Simulation summary

According to HSE06, ordered Mg$_{0.5}$Cd$_{0.5}$Zn$_{2}$Rh$_{4}$Ge (I4/mmm, No. 139) has a density of states within about 0.4 eV of the Fermi level of 0.255 states/eV per atom.
According to r²SCAN+D3(BJ), NbMoSe$_{4}$ (P$\bar{3}$m1, No. 164) (uniaxial ε_[11$\bar{2}$0] = -3%, ε$_{⊥}$ = 0) has a density of states within about 0.4 eV of the Fermi level of 0.385 states/eV per atom, an energy relative to the unstrained cell of 11.14 meV/atom and a uniaxial stress, positive in tension of -5.526 GPa.
At the BLYP level, Hf$_{4}$GaO$_{8}$ (F$\bar{4}$3m, No. 216) ((001) biaxial strain, ε = -1%) shows a density of states within about 0.4 eV of the Fermi level of 0.230 states/eV per atom.
According to HSE06, V$_{6}$AlSn (R$\bar{3}$, No. 148) has a density of states within about 0.4 eV of the Fermi level of 1.077 states/eV per atom.
According to BEEF-vdW, LaTa$_{2}$Fe$_{3}$ (P4/mmm, No. 123) (spins antiparallel between neighbouring (100) planes) has a density of states within about 0.4 eV of the Fermi level of 0.854 states/eV per atom and a largest spin moment on one atom of 0.168 μB.
According to LAK, Sr3Sc2HfO9 (P-3m1) has a density of states within about 0.4 eV of the Fermi level of 0.708 states/eV per atom.
According to BEEF-vdW, ZnVAlO$_{4}$ (Imma, No. 74) (ferromagnetic configuration) has a density of states within about 0.4 eV of the Fermi level of 0.343 states/eV per atom, a spin polarisation near the Fermi level of 99.94 % and a largest spin moment on one atom of 1.835 μB.
At the HISS level, Cr$_{5}$B$_{3}$ (I4/mcm, No. 140) ((001) biaxial strain, ε = -1.5%) shows a density of states within about 0.4 eV of the Fermi level of 0.448 states/eV per atom, an energy relative to the unstrained cell of 8.723 meV/atom and a mean in-plane stress, positive in tension of -11.01 GPa.